Calculated properties

- monoclinic HfO2 [P2_1/c], substitutional F on the O site next to substitutional Al on the Hf site, charge +1, spin 1/2, on the O site with 3 Hf at a mean 2.08 Å, about C1 symmetry, nucleus: Hf with 6 O at 2.02 to 2.23 Å and 1 F at 2.21 Å, 2.19 Å from the atom with the most spin: HSE (remark: a lower, rearranged state exists; the isotropic part lacks core polarization) smallest-magnitude principal value of the ¹⁷⁷Hf hyperfine tensor -11.5 MHz, ¹⁷⁷Hf HFC principal value Aii (second largest in magnitude) -13.6 MHz, hafnium-177 hyperfine interaction tensor eigenvalue farthest from zero -14.8 MHz